When the reaction OH* + phenol → OPh* + H2O (surface group's replacement) on hydroxylated (0001) surface of wurtzite-type ZnO, bearing 5.6 bridging OH groups per square nanometre (slab model with a 1.08 nm² lateral cell) is calculated with r²SCAN+rVV10 (remark: not checked against measurements; the polar slab has an unscreened field), the pre-reaction adsorption energy, negative when bound is -1.05 eV and the energy of the separated products relative to the separated reactants, at the best site found is -0.55 eV.

We ran ωB97X-V on the WHBr<sub>4</sub> + BH<sub>3</sub> → WH<sub>2</sub>Br<sub>3</sub> + BH<sub>2</sub>Br TS (ligand exchange, gas phase) (doublet PES, step 2 of 2) and found that its imag. freq. (abs. value) is 466 cm⁻¹, its additional inter-reactant W–B bond distance is 2.65 Å, its Mayer bond order for the additional inter-reactant W-B bond is 0.27, its additional inter-reactant H–B bond distance is 1.72 Å, its Mayer bond order for the additional inter-reactant H-B bond is 0.21 and its Hirshfeld partial charge summed over the first reactant's atoms is 0.07 e.

When an I dopant on an As site in CuAu-ordered Ga<sub>0.5</sub>Al<sub>0.5</sub>As (ordered alloy, at the chemical-potential limit that minimizes the defect formation energy, μ_I = -1.06 eV and μ_As = -0.9 eV referenced to the elements) is calculated with r²SCAN with HSE06 band edges (remark: not checked against measurements), the formation energy in the +2 charge state with the Fermi level at the valence band maximum is 0.27 eV, the formation energy in the +1 charge state with the Fermi level at the valence band maximum is 1.70 eV, the formation energy in the 0 charge state with the Fermi level at the valence band maximum is 3.07 eV, the formation energy in the -1 charge state with the Fermi level at the valence band maximum is 5.14 eV, the formation energy in the -2 charge state with the Fermi level at the valence band maximum is 7.06 eV and the formation energy with the Fermi level at midgap is 2.12 eV.

When an O atom (of a hydroxyl; neighbours In at 2.07 Å (which has 6 O), In at 2.17 Å (5 O); H at 0.979 Å; 0.98 Å from the defect) at interstitial H (charge +1; as a hydroxyl; nearest metals In at 2.5 Å, In at 2.5 Å, In at 2.7 Å, Zn at 3.0 Å and In at 3.3 Å) in amorphous In-Ga-Zn-O (In:Ga:Zn = 2:1:2) is calculated with r2SCAN (remark: not checked against measurements; a learned potential made the glass; without the cell's charged background, about 0.2 eV higher per unit of positive charge; with the core hole its sign may differ), the initial-state contribution to the O 1s binding energy shift from the average over O atoms in the defect-free film is 0.40 eV and the initial-state ΔBE(O 1s) vs. the same atom without the defect is 0.89 eV.

When an O interstitial in ordered Hf<sub>0.5</sub>Zr<sub>0.5</sub>O<sub>2</sub> (space group Pc, monoclinic) (total magnetic moment 0 μB for q = 0 and 1 μB for q = -1) is calculated with DD-r²SCAN (remark: a lower electronic state was found; one charge is never the lowest (negative U); the host also self-traps holes; such values missed their lab check), the vertical photoluminescence energy for hole capture at charge -1 is 0.19 eV.

When an O atom (bonded to 4 In; 2.50 Å from the defect) at an O vacancy with one H 2.8 Å away (charge -1; as H on metal; the missing O was bonded to 3 In; the metals nearest to the vacant site are In at 1.5 Å, In at 1.9 Å, In at 2.3 Å, In at 2.8 Å and In at 3.4 Å) in amorphous In-Zn-O with In:Zn = 5:1 is calculated with LAK on r²SCAN geometries (remark: such values missed their lab check; a learned potential made the glass; metals trap two of the electrons, and in HSE06 such forms are almost never as stable as charge +1), the ¹⁷O quadrupole coupling C_Q (eQV_zz/h) is -1.75 MHz.

When one He atom on free-standing monolayer 1H-MoS2 with a vacancy of one Mo and three of its S neighbours (cut from the upper face) is calculated with transition-state theory on rev-vdW-DF2 on r²SCAN+rVV10 geometries (remark: not checked against measurements; the defect has reconstructed, with an atom moved to another site; rough, by a factor of ten or more; no tunnelling), the log10 of the number of permeation-barrier crossings per pore per second from feed gas at 1 bar and 25 °C is -26.5 and the log10 of the number of permeation-barrier crossings per pore per second from feed gas at 1 bar and 400 °C is -8.0.

When the reaction Cu(Cp)* → Cu* + (Cp)* on Cu(111) is calculated with RPBE//rev-vdW-DF2, the E<sub>TS</sub> − E<sub>IS</sub>, with the adsorbed reactant as initial state is 1.09 eV.

We ran BEEF-vdW on rev-vdW-DF2 geometries on an ordered monolayer of the carboxylic acid C13H26O2 (R-COOH → RCOO* + ½ H2, R = dodecyl) on bare β-Mo2N(001) (remark: not checked against measurements; r2SCAN+rVV10's magnetism here may be an artefact; the uncoated surface has a lower, rebuilt form; a small difference, which magnifies errors) and found that its ΔE per added molecule (3.69 → 5.54 molecules/nm², ΔE < 0 favorable) is -2.3 eV.

We ran LDA on tetragonal (P42/nmc) ZrO2 with Al on 6.25% of the cation sites and compensating vacancies on 1.56% of the O sites, with the dopants filling adjacent cation planes in turn, normal to the polar phase's b axis (stress-free, Zr30Al2O63 cell) (remark: the same calculation in r2SCAN+rVV10 missed its lab check) and found that its energy relative to the polar o-phase (Pca2_1) is -44.9 meV per formula unit.

When HCOOH* dissociation into HCO* and OH* on Rh(111) with 3.0 preadsorbed PF<sub>3</sub> per nm² (slab area 1.01 × 10⁻¹⁴ cm² per cell) is calculated with rev-vdW-DF2 (remark: this method missed its lab check on clean surfaces' barriers; the barrier may be too high, as the path starts above the reactants' lowest state), the E<sub>TS</sub> − E<sub>IS</sub>, with the adsorbed reactant as initial state is 0.60 eV and the activation energy of the reverse reaction from the separately adsorbed products is 0.59 eV.

We ran PBEsol ΔSCF on HSE06 geometries on a Ge atom (bonded to 1 F at 1.72 Å, 1 O at 1.85 Å and 2 Ge at 2.46 to 2.50 Å; bonded to the added F; 0.6 Å into the Ge from the interface) at a Ge dangling bond (backed by two Ge and one O) with added F (charge 0; 0.2 Å into the amorphous HfO2 from the interface) in a stack of (001)Ge/HfO<sub>2</sub> structure (remark: atoms' shifts narrowly missed their lab check; one small model of the interface) and found that its E<sub>B</sub>(Ge 2p, with defect) − E<sub>B</sub>(Ge 2p, same atom without defect) is 0.52 eV, its Ge 2p binding-energy shift excluding final-state screening, vs. the same atom with no defect is 0.32 eV and its Ge 2p ΔBE, final-state part (with defect minus without, same atom) is 0.20 eV.

When a complex of a Cl dopant on an O site and a Cl dopant on an O site in alpha-Al<sub>2</sub>O<sub>3</sub> (charge +1, spin 1/2, about C1 symmetry, nucleus: Cl with 3 Al at 2.13 to 2.31 Å, part of the defect, 2.79 Å from the atom with the most spin) is calculated with HSE06 (remark: this charge is never the stable one; the isotropic part lacks core polarization; in a test radical the isotropic part was over 25% off the all-electron value), the chlorine-35 hyperfine interaction principal value closest to zero is 1.87 MHz, the ³⁵Cl HFC tensor principal component (intermediate in magnitude) is 1.93 MHz and the ³⁵Cl principal hyperfine coupling constant of largest magnitude is 2.36 MHz.

We ran harmonic transition-state theory on rev-vdW-DF2 on HCOOH* → HCOO* + H* on Ir(111) already carrying 2.9 × 10¹⁴ PF<sub>3</sub>/cm² (slab area 1.03 × 10⁻¹⁴ cm² per cell) (remark: this method missed its lab check on clean surfaces' barriers) and found that its log₁₀ of the forward rate constant k<sub>f</sub> (s⁻¹) at 200 °C is 10.0, its log₁₀ of the forward rate constant k<sub>f</sub> (s⁻¹) at 300 °C is 10.5, its log₁₀ of the forward rate constant k<sub>f</sub> (s⁻¹) at 400 °C is 10.8 and its log10(k<sub>rev</sub>/s⁻¹) at 300 °C, per site at unit coverages is 5.6.

We ran ωB97M-V//ωB97X-D3(BJ) on the gas-phase dissociation NbF5(thf)⁻ → NbF5⁻ + THF (thf: tetrahydrofuran) (remark: not checked against measurements) and found that its dissociation energy at 0 K is 0.65 eV.

We ran PBEsol on HSE06 geometries on an O vacancy (charge 0; 4.9 Å into the amorphous GeO2 from the interface; nearest its centre are Ge at 1.6 Å, O at 2.6 Å and O at 2.9 Å) in a stack of (001)Ge/GeO<sub>2</sub> structure (remark: atoms' shifts narrowly missed their lab check; one small model of the interface; atoms move off their sites) and found that its change in initial-state O 1s binding energy caused by the defect at one atom 3.2 Å from its centre is -1.44 eV, its change in initial-state O 1s binding energy caused by the defect at one atom 3.3 Å from its centre is 0.06 eV, its change in initial-state O 1s binding energy caused by the defect at one atom 3.4 Å from its centre is 0.21 eV, its change in initial-state O 1s binding energy caused by the defect at one atom 3.5 Å from its centre is -0.16 eV, its change in initial-state O 1s binding energy caused by the defect at one atom 3.6 Å from its centre is -0.23 eV and its defect-induced O 1s BE shift without final-state effects (one atom 3.7 Å from the defect center, 3rd highest signed value of the 3 site types there) is -0.32 eV.

When gaseous PtCl2(PMe3) (name: dichloro(trimethylphosphine)platinum) is calculated with ωB97X-D3(BJ), the Hirshfeld charge on Pt is 0.21 e, the lowest Cl Hirshfeld atomic charge is -0.33 e, the most positive Hirshfeld charge on a single Cl atom is -0.32 e and the trimethylphosphine ligand Hirshfeld charge is 0.44 e.

When TiO<sub>2</sub> in the rutile structure with Ti partially replaced by In and W (2 and 1, respectively, in 16 formula units) (stress-free P1 structure, lowest-energy arrangement identified) is calculated with r²SCAN+rVV10 (remark: not checked against measurements; the rutile cell can't hold a distortion that may lower it), the ⟨Ti–X⟩ bond length is 1.949 Å, the shortest nearest-neighbour bond length at Ti sites is 1.840 Å, the effective CN of Ti atoms is 5.7, the maximum atomic displacement of Ti relative to its ideal position is 0.17 Å, the ⟨In–X⟩ bond length is 2.125 Å and the shortest nearest-neighbour bond length at In sites is 2.107 Å.

We ran r²SCAN+rVV10 on antipolar orthorhombic Pbca ZrO<sub>2</sub> with cation fractions of 6.25% germanium and 6.25% titanium (zero pressure, one Zr<sub>28</sub>Ge<sub>2</sub>Ti<sub>2</sub>O<sub>64</sub> SQS) and found that its volume per cation is 32.97 Å^3.

We ran rev-vdW-DF2 on the band of the umbrella of CH3 bonded to C (one mode per cell) at the reacting site after the step (O)2Hf(NEtMe)2* + H2O → (O)2Hf(NEtMe)(OH)* + HNEtMe (earlier: Hf(NEtMe)4 binds at O-H and loses NEtMe as HNEtMe, then the grafted group loses NEtMe as HNEtMe to another O-H) on amorphous SiO2 with 4.1 OH per nm² (1.5 nm² cell) (remark: not checked against measurements; one small patch, and a learned potential made the glass; the product may have lower forms) and found that its per-cell infrared absorption intensity for light polarized normal to the surface is 5.5 km/mol.

We ran HSE06 on r²SCAN+rVV10 geometries on layered hexagonal phase of Al<sub>0.75</sub>Sc<sub>0.25</sub>N with hafnium on 6.25% of the cation sites and a compensating cation-vacancy concentration of 2.08% of those sites, constrained to stay flat (pinned to the wurtzite polymorph's (0001) surface mesh, biaxial in-plane strain of +1%, cation disorder from a single Al<sub>32</sub>Sc<sub>12</sub>Hf<sub>3</sub>N<sub>48</sub> SQS) (remark: this method missed its lab check) and found that its calculated E<sub>gap</sub> (counting any defect levels) is 2.74 eV.

We ran r²SCAN+rVV10 on single Ti atom on suspended pristine single-layer 1H-MoS<sub>2</sub>, 4% biaxial tension applied (remark: this method missed its lab check) and found that its binding strength at the deepest site, measured from the isolated atom (positive if bound) is 3.08 eV and its energy relative to bulk Ti at its deepest site is 1.79 eV.

When a complex of a Si dopant on an Al site and a La vacancy in rhombohedral perovskite LaAlO<sub>3</sub> (most stable geometry for each charge state) is calculated with HSE06 (remark: its two charges lie on unlike sites or axes; not checked against measurements), the trap level E<sub>t</sub> − E<sub>v</sub> (-/2-) is 0.68 eV.

We ran ωB97M-V/SMD//B3LYP-D4 on the aqueous etch step in which OH⁻ breaks the Si-O bond of the Ga-silicate cluster SiF<sub>3</sub>-OGa(OH)<sub>2</sub>(H<sub>2</sub>O) (associative pathway, 3 additional explicit waters, etchant concentration 1 mol/L) (remark: this method missed its lab check; the vibrations don't confirm a saddle; the metal has fewer neighbors than in many solids, so may react far more easily than its film; the metal may hold too few waters; forms with a further bridge, which can be much lower, were left out) and found that its ΔG‡(25 °C, largest rise from reactants or any earlier minimum) is 34.9 kJ mol⁻¹ and its log10 of the reaction rate per bond in 1/s from the Eyring equation at 25 °C with 1 M etchant is 6.7.

We ran rev-vdW-DF2 on SiH<sub>2</sub>I<sub>2</sub> on PF<sub>3</sub>-covered, Si-terminated NiSi<sub>2</sub>(111) (PF<sub>3</sub> coverage 1.7 nm⁻²) (slab area 1.15 × 10⁻¹⁴ cm² per cell) (remark: an adsorbed state may be short-lived) and found that its Bader net charge Q<sub>ads</sub> is 0.00 e, its adsorbate-induced work function change is -0.03 eV and its highest unscaled harmonic adsorbate frequency ω<sub>max</sub> is 2180 cm⁻¹.

When a complex of Zn at a substitutional site and an interstitial F atom in Si (total magnetic moment 1 μB for q = 0 and 0 μB for q = -1) is calculated with HISS, the configuration coordinate displacement ΔQ for the 0/-1 transition is 2.03 amu^½ Å and the ΔR<sub>max</sub> between charge states 0 and -1 is 0.25 Å.

When a Pb dopant on a Dy site in cubic Dy<sub>2</sub>O<sub>3</sub> (space group Ia-3, cubic) (site 8a, first shell 6 × O at 2.28 Å on average, in the dopant's best-case growth limit, with Pb at -1.39 eV and Dy at -7.83 eV versus their elemental reference phases) is calculated with r²SCAN with HSE06 band edges (remark: the guest's 4f shell is frozen; not checked against measurements), the formation energy in the +1 charge state with the Fermi level at the valence band maximum is -1.67 eV, the formation energy in the 0 charge state with the Fermi level at the valence band maximum is 1.05 eV, the formation energy in the -1 charge state with the Fermi level at the valence band maximum is 3.45 eV, the formation energy in the -2 charge state with the Fermi level at the valence band maximum is 8.82 eV and the formation energy with the Fermi level at midgap is 0.72 eV.

We ran r²SCAN with HSE06 band edges on a Pd dopant on an Al site in monoclinic YAl<sub>3</sub>N<sub>4</sub> (space group Cm, monoclinic) (ordered alloy, Wyckoff position 2a, coordinated by 4 N at an average distance of 1.95 Å) (remark: such peaks were too low in GaN) and found that its photoluminescence peak energy for radiative recombination of a valence-band hole with the defect in charge state -1 is 1.40 eV.

We ran r2SCAN on As on Si's site next to Sc on Si's site in 4H-SiC (space group P63mc) (in its lowest form at each charge) (remark: not checked against measurements) and found that its relaxation volume of the defect with charge 0 is 11.7 Å^3, its strain derivative of the formation energy in charge state 0 under tensile biaxial strain in the (001) plane is -354 meV/% and its ∂E<sub>form</sub>/∂ε for [100] uniaxial loading with free lateral relaxation, tensile strain positive, charge 0 is -142 meV/%.

We ran r2SCAN on a Ga atom (bonded to 4 O; 3.59 Å from the defect) at an O vacancy holding one H (charge -1; as H on metal; the missing O was bonded to 2 In and 2 Ga; nearest metals In at 1.6 Å, In at 2.1 Å, Ga at 2.2 Å, Ga at 2.3 Å and Zn at 3.4 Å) in amorphous In-Ga-Zn-O (In:Ga:Zn = 2:3:1) (remark: such values missed their lab check; a learned potential made the glass; metals trap two of the electrons, and in HSE06 such forms are almost never as stable as charge +1) and found that its C_Q (e²qQ/h) of ⁷¹Ga is 13.5 MHz and its EFG asymmetry parameter η is 0.82.

When an O atom (bonded to 3 Ga at 1.84 to 1.93 Å) in amorphous Ga-Zn-O with Ga:Zn = 5:1 (pristine, quenched model 8) is calculated with r2SCAN (remark: such values missed their lab check; a learned potential made the glass), the ¹⁷O quadrupole coupling C_Q (eQV_zz/h) is 4.77 MHz and the EFG asymmetry parameter η is 0.17.

We ran DD-PBE0 on HSE06 geometries on Si on B's site in BN (space group F-43m) (charge 0, spin 1/2, about C3v symmetry, nucleus: B with 4 N at 1.54 to 1.58 Å, 2.62 Å from the atom with the most spin, mean of 3 alike) (remark: this charge is never the stable one; the cell is far too small for this state) and found that its isotropic component of the boron-11 hyperfine interaction is 0.09 MHz, its axial part b of the boron-11 hyperfine tensor (where A∥ = a + 2b) is 0.66 MHz, its nuclear quadrupole coupling constant of ¹¹B is 0.48 MHz and its net spin within the atom's Voronoi cell is 0.010 electrons.